low-density a-InGaZnO<sub>4</sub> model with ρ = 4.75 g·cm⁻³, H atom (of a hydroxyl; nearest O at 0.973 and 2.43 Å; its O has Ga at 1.92 Å (which has 4 O), In at 2.15 Å (5 O)) at interstitial H (charge +1; as a hydroxyl; nearest metals Ga at 2.6 Å, In at 2.8 Å, Ga at 2.9 Å, Zn at 3.0 Å and Zn at 3.4 Å) by r2SCAN (remark: such values missed their lab check, which had only other elements; a learned potential made the glass) => ²H NMR quadrupolar coupling parameter C_Q 0.277 MHz, quadrupolar asymmetry 0.03